Calculations on HoPdGa2 (Cmcm, No. 63) with DFT-r2SCAN yield a dNN(Ga–Ga) of 2.57 Å, a Pd–Ga nearest-neighbor distance of 2.64 Å and a Ho–Pd nearest-neighbor distance of 2.90 Å.
Calculations on CoRh2GeO6 (R3, No. 146) with r²SCAN+U yield a Ge–O nearest-neighbor distance of 1.87 Å, a Co–O nearest-neighbor distance of 2.00 Å and a Rh–O nearest-neighbor distance of 2.04 Å.